First-principles data

Calculations on Ti₂CoCuAl₄ (R-3m) with DFT (r2SCAN) yield a density of states within about 0.2 eV of the Fermi energy of 0.753 states/eV per atom. With DFT (PBEsol), we obtain for LiSmPd₂P₂ (P-3m1) (+2.4% uniaxial strain along [1-100], other dimensions held) a density of states within about 0.2 eV of the Fermi energy of 1.709 states/eV per atom, a spin polarization near the Fermi level of 71.54 %, a largest local spin magnetic moment μ_spin of 5.325 μB, an E_strained − E_unstrained of 5.255 meV/atom and a stress along the uniaxial loading direction (positive for tension) of 4.383 GPa. Calculations on HfGeW₂Si₂ (Amm2) with hybrid DFT (HSE06) yield a density of states within about 0.2 eV of the Fermi energy of 0.320 states/eV per atom. With r2SCAN+SOC, we obtain for TaNb₂S₃Se₃ (P3m1) a density of states within about 0.2 eV of the Fermi energy of 0.606 states/eV per atom. Calculations on MnCoFe₂Ni₂ (P2/m) (on the lattice of MnCoPt2Ni2) with PBEsol+SOC yield a density of states within about 0.2 eV of the Fermi energy of 1.113 states/eV per atom, a largest local spin magnetic moment μ_spin of 3.219 μB and a largest magnitude of the atomic orbital moment μL of 0.087 μB. Calculations on YAg₅ (C2/m) (on the lattice of ScAg5) with HISS+SOC yield a density of states within about 0.2 eV of the Fermi energy of 0.353 states/eV per atom. With DFT (PBEsol), we obtain for MnCo5Ga2 (I4/mmm) (+2% biaxial strain in the (110) plane) a density of states within about 0.2 eV of the Fermi energy of 0.800 states/eV per atom, a spin polarization near the Fermi level of -35.38 %, a largest local spin magnetic moment μ_spin of 2.722 μB, an E_strained − E_unstrained of 5.518 meV/atom and an average in-plane normal stress (+ tensile, − compressive) of 3.997 GPa. Calculations on Nb₆FeBi₂ (P-62m) (-3% biaxial strain in the (11-20) plane) with DFT (r2SCAN) yield a density of states within about 0.2 eV of the Fermi energy of 0.699 states/eV per atom, an E_strained − E_unstrained of 20.25 meV/atom and an average in-plane normal stress (+ tensile, − compressive) of -6.089 GPa. Calculations on NiAg₃ (P6₃/mmc) with DFT-LDA yield a density of states within about 0.2 eV of the Fermi energy of 0.523 states/eV per atom. With MN15-L, we obtain for Rb₂CuTlF₆ (Fm-3m) a density of states within about 0.2 eV of the Fermi energy of 0.321 states/eV per atom, a spin polarization near the Fermi level of -72.93 % and a largest local spin magnetic moment μ_spin of 0.471 μB. With DFT (PBEsol), we obtain for Co3Cu5 (P4/mmm) a density of states within about 0.2 eV of the Fermi energy of 0.884 states/eV per atom, a spin polarization near the Fermi level of -62.21 %, a largest local spin magnetic moment μ_spin of 1.606 μB and a μ_orb of the most magnetic element of 0.091 μB. Calculations on AsS (P63/mmc) with PBEsol+D3(BJ) yield a density of states within about 0.2 eV of the Fermi energy of 0.439 states/eV per atom and a mean carrier speed at the Fermi energy of 9.285 10⁵ m/s.